When a-Al2O3/a-InGaZn4O7 interface with a nearby oxygen vacancy (0.2 Å from interface 1 in a-Al2O3, coordinated by 1 Al, 1 Ga and 2 Zn) is calculated with HSE06 hybrid DFT (remark: one site in one model; a metastable level; a nearby site is lower; a lower state of another sort isn't counted; not converged with the cell's size; this method missed its lab check), the (+1/0) charge transition level above the VBM of amorphous InGaZn4O7 is 2.21 eV, the (+1/0) charge transition level below the CBM of amorphous InGaZn4O7 is 0.27 eV, the (+1/0) charge transition level above the VBM of amorphous Al2O3 is 2.07 eV and the (+1/0) charge transition level below the CBM of amorphous Al2O3 is 3.37 eV.
When a-HfO2/a-InGaZn4O7 interface with a nearby oxygen vacancy (z = 5.5 Å into a-InGaZn4O7 (z = 0 at interface 1), bonding neighbors: 1 In, 3 Zn) is calculated with TASK (remark: one site in one model; the glass itself may hold the carrier; a nearby site is lower; a lower state of another sort isn't counted; not converged with the cell's size; a lower structure may be missing; the same calculation in HSE06 missed its lab check), the (+2/0) charge transition level above the VBM of amorphous InGaZn4O7 is 1.56 eV.